Computed values

tetragonal Sc$_6$RuAl in I4/mmm, #139 by r2SCAN meta-GGA → DOS at the Fermi level 0.50 per eV per atom
monoclinic Y$_6$GeAs$_2$Te$_3$ in C2/m, #12 by r²SCAN+rVV10 → bare conduction-electron plasma energy E$_p$ 3.73 eV, unscreened plasma energy (minimum over polarisation directions) 3.13 eV, lowest plasmon frequency 15.93 eV, solar-weighted absorptance of an optically thick sample 63 %, visible light transmittance of a 10 nm film 49 %, spectral extent of optical hyperbolicity 0.17 eV